r2SCAN+rVV10 gives cubic LuN(100) covered by cubic Cu(110), coincidence cell 2 (remark: this method failed a lab check: work of separation) a work of separation of 1.73 J/m².